* orthorhombic Cu2BaO3 in Cmmm, orthorhombic, (001) in-plane biaxial strain of +1%: HSE06 N(E) within ~0.2 eV of E_F 0.187 states/eV per atom
* rhombohedral CuLuO2 in R-3m, rhombohedral: PBEsol G_H 37.88 GPa, E_VRH 103.9 GPa, single-crystal elastic constant C11 197.0 GPa, single-crystal elastic constant C12 68.11 GPa, single-crystal elastic constant C13 103.1 GPa